First-principles data

| crystal | system | theory | remark | adsorption energy before reaction (negative if bound) [eV] | reaction energy (from the separated reactants to the product) [eV] |
|---|---|---|---|---|---|
| α-SiO2 (quartz) (10-10) with 7.6 vicinal Si–OH per nm² | etch step (*O)3SiF + HCl(g) → (*O)2SiClF + *OH (HCl breaking the Si-O back bond), supercell cross-section 1.31 nm² | RPBE//r2SCAN+rVV10 | not checked against measurements | -0.10 | 0.58 |